Calculated properties

The reaction Si2H6(g) → SiH3* + SiH3* (dissociative adsorption) at two bonded surface atoms (bare Si and bare Si) on Si(110) surface with its remaining dangling bonds terminated by H (1.25 nm² slab cell) was studied in transition-state theory on r2SCAN+rVV10 (remark: this method missed its lab check on barriers), where its log10 r (r in s⁻¹ per free site), from the gas phase at 1 Torr and 400 °C equals 2.3, its log10 r (r in s⁻¹ per free site), from the gas phase at 1 Torr and 600 °C equals 2.2, its log10 r (r in s⁻¹ per free site), from the gas phase at 1 Torr and 800 °C equals 2.2, its log10 r (r in s⁻¹ per free site), from the gas phase at 1 Torr and 1000 °C equals 2.2, its base-10 logarithm of the rate constant (s⁻¹) at 400 °C, with the adsorbed state as the initial state equals 10.0 and its base-10 logarithm of the rate constant (s⁻¹) at 600 °C, with the adsorbed state as the initial state equals 10.5.